compound; case; functional; remark; result
monoclinic HfO₂; Si(Hf)-Sn(Hf) pair, charge -1, spin 1/2, about C1 symmetry, nucleus: O with 3 Hf at 2.14 to 2.27 Å and 1 Sn at 2.33 Å, 2.33 Å from the atom with the most spin; r2SCAN on HSE06 geometries; "this charge is never the stable one; in a test radical the isotropic part was over 25% off the all-electron value"; "isotropic ¹⁷O hyperfine coupling a -74.2 MHz; axial ¹⁷O hyperfine coupling b (A∥ = a + 2b) -13.6 MHz"
the gas-phase dissociative electron attachment e⁻ + Ru(NH2)(hfac)(CO)2 → Ru(NH2)(CO)2 + hfac⁻; hfac: hexafluoroacetylacetonato; PBE0-D3(BJ)//ωB97X-D3(BJ); not checked against measurements; thermochemical threshold energy at 0 K -0.45 eV
uncovered β-Ga₂O₃ (010) surface; ordered monolayer of the sulfonic acid C6H6O3S (R-SO3H → RSO3* + H*, R = phenyl, H* on a surface anion), 4.37 molecules per square nanometre, with 3 in the computational cell; rev-vdW-DF2; "this kind of calculation missed its lab check; such changes were mostly too negative"; change in work function on coating (the step in the vacuum level, with no band bending) -1.80 eV
excess helium atom in a-WN; in one cell, at the highest saddle of the easiest endless path, with nearby atoms N 1.97, N 2.00, N 2.01, N 2.10, W 2.16, W 2.44, W 2.51, W 2.72 Å away; r²SCAN; "a learned potential made the glass; no mode is imaginary here, as the unstable one also moves the host"; "vibrational frequency of He in the fixed host (lowest of three modes) 554 cm⁻¹; vibrational frequency of He in the fixed host (middle of three modes) 619 cm⁻¹; vibrational frequency of He in the fixed host (highest of three modes) 873 cm⁻¹"